First-principles data

[r²SCAN+rVV10] InAl5Sb6 (Cm): magnetic moment = 0.00 μB/atom
[r2SCAN] ReB2-type WB2 (P63/mmc): magnetic moment = 0.00 μB/atom
[r²SCAN+U] Mg4NiO5 (R-3m): magnetic moment = 0.00 μB/atom
[r2SCAN] Bi7BaRb6O21 (R-3): magnetic moment = 0.00 μB/atom
[r2SCAN] In3TbF6 (R3) (remark: 4f moments left out): magnetic moment = 0.00 μB/atom
[r2SCAN] PtCaO3 (Cmcm): magnetic moment = 0.00 μB/atom
[r²SCAN+U] beta-VSr2O4: magnetic moment = 0.00 μB/atom
[r2SCAN] Mg31ZnO32 (P4/mmm): magnetic moment = 0.00 μB/atom
[HSEsol] AlAuMgS3 (R3m): magnetic moment = 0.00 μB/atom
[r2SCAN] AlBe2CuS4 (I-4): magnetic moment = 0.00 μB/atom
[r2SCAN] NbGdO3 (Pca21): magnetic moment = 0.00 μB/atom
[r²SCAN+rVV10] BeSiS3 (C222): magnetic moment = 0.00 μB/atom
[r²SCAN+rVV10] SnBa3S (Cmcm): magnetic moment = 0.00 μB/atom
[r²SCAN+rVV10] MgHg2CdTe4 (I-42m): magnetic moment = 0.00 μB/atom
[r2SCAN] In4S3 (C2/m): magnetic moment = 0.00 μB/atom
[r2SCAN] AlMg (Pm-3m): magnetic moment = 0.00 μB/atom